## triclinic Bi2O5S (#1), p-type transport
HSE06+SOC results
thermoelectric power (TEP) at 300 K with doping of 1e+18 per cubic centimetre: 511 uV/K
thermoelectric power (TEP) at 300 K with doping of 1e+19 per cubic centimetre: 315 uV/K
thermoelectric power (TEP) at 300 K with doping of 1e+20 per cubic centimetre: 137 uV/K
thermoelectric power (TEP) at 300 K with doping of 1e+21 per cubic centimetre: 44 uV/K

## orthorhombic Ni2Si (#62)
r2SCAN results
orientation-averaged linear CTE (1000 K): 12.1 ppm/K
orientation-averaged linear CTE (1300 K): 12.1 ppm/K

## orthorhombic CuIrS4Sn (#74), at 600 K
r2SCAN results
wavenumber below which vibrational modes carry 50% of the heat current: 44 cm⁻¹
wavenumber below which vibrational modes carry 90% of the heat current: 121 cm⁻¹

## orthorhombic AgF7Sb (#62)
r2SCAN results
hull distance: 0.0 meV atom⁻¹
cohesive energy per atom: 3.38 eV per atom
ρ_calc: 4.20 g/cc
formation energy with SOC: -2.094 eV per atom